DFT results

Task: estimate the DFT-r2SCAN result for an O atom (neighbours Ga at 1.81 Å (which has 3 O), In at 2.15 Å (5 O), In at 2.18 Å (5 O); 2.79 Å from the defect) at an O vacancy (charge +1; the missing O was bonded to 2 Ga and 2 Zn; nearest metals Ga at 1.7 Å, Ga at 1.9 Å, Zn at 2.5 Å, Zn at 3.3 Å and Zn at 3.7 Å) in low-density a-InGaZnO4 model with ρ = 5.24 g·cm⁻³ (remark: not checked against measurements; a learned potential made the glass; this form is never the stable one in HSE06).
Answer: Fermi contact coupling A_iso of ¹⁷O -47.9 MHz, oxygen-17 principal hyperfine parameter A of smallest magnitude -36.5 MHz, ¹⁷O hyperfine tensor eigenvalue of second-largest magnitude -37.0 MHz and principal ¹⁷O hyperfine coupling constant of largest magnitude -70.0 MHz

Task: estimate the HSE06 on r²SCAN geometries result for an O atom (neighbours Ga at 1.83 Å (which has 4 O), Ga at 1.87 Å (5 O), Ga at 2.21 Å (5 O); 2.31 Å from the defect) at interstitial H (charge 0; as unbonded H; nearest metals Ga at 2.4 Å, Ga at 2.4 Å, Ga at 2.5 Å, Ga at 2.7 Å and Ga at 3.0 Å) in a-Ga2O3 (remark: a learned potential made the glass; this form is never the stable one in HSE06).
Answer: Fermi contact coupling A_iso of ¹⁷O -29.2 MHz, oxygen-17 principal hyperfine parameter A of smallest magnitude -18.1 MHz, ¹⁷O hyperfine tensor eigenvalue of second-largest magnitude -18.9 MHz and principal ¹⁷O hyperfine coupling constant of largest magnitude -50.6 MHz

Q: What does DFT-r2SCAN give for an O atom (neighbours Ga at 1.92 Å (which has 3 O), Ga at 1.97 Å (5 O), Zn at 2.01 Å (4 O), Zn at 2.08 Å (5 O); 3.18 Å from the defect) at an O vacancy (charge +1; the missing O was bonded to 1 Ga and 3 Zn; nearest metals Ga at 1.9 Å, Zn at 2.5 Å, Zn at 2.6 Å, Zn at 2.7 Å and Ga at 3.6 Å) in Ga-Zn-O in the amorphous phase (Ga:Zn at. ratio 1:1) (remark: not checked against measurements; a learned potential made the glass; this form is never the stable one in HSE06)?
A: The Fermi contact coupling A_iso of ¹⁷O is -61.9 MHz, the oxygen-17 principal hyperfine parameter A of smallest magnitude is -51.3 MHz, the ¹⁷O hyperfine tensor eigenvalue of second-largest magnitude is -51.4 MHz and the principal ¹⁷O hyperfine coupling constant of largest magnitude is -83.0 MHz.

Q: What does DFT-r2SCAN give for an O atom (neighbours Ga at 1.82 Å (which has 3 O), Ga at 1.85 Å (4 O), In at 2.28 Å (5 O); 3.26 Å from the defect) at an O vacancy (charge +1; the missing O was bonded to 1 Ga and 3 Zn; nearest metals Ga at 1.8 Å, Zn at 1.9 Å, Zn at 2.3 Å, Zn at 2.7 Å and Zn at 3.0 Å) in amorphous In-Ga-Zn-O (In:Ga:Zn = 1:3:6) (remark: not checked against measurements; a learned potential made the glass; this form is never the stable one in HSE06)?
A: The Fermi contact coupling A_iso of ¹⁷O is -23.5 MHz, the oxygen-17 principal hyperfine parameter A of smallest magnitude is -14.8 MHz, the ¹⁷O hyperfine tensor eigenvalue of second-largest magnitude is -15.1 MHz and the principal ¹⁷O hyperfine coupling constant of largest magnitude is -40.7 MHz.